| Formula | Symmetry | Case | Method | Remark | Vacancy trapping energy of interstitial sulfur neglecting zero-point energy (positive when trapping is favorable) [eV] | Binding energy E_b between the vacancy and the S interstitial (zero-point vibrations included, positive if binding is favourable) [eV] |
|---|---|---|---|---|---|---|
| hexagonal vanadium disilicide | P6222 | bound S–vacancy pair, with the vacancy on the V site,, S next to 6 Si and 1 V | r2SCAN | not checked against measurements | 3.58 | 3.59 |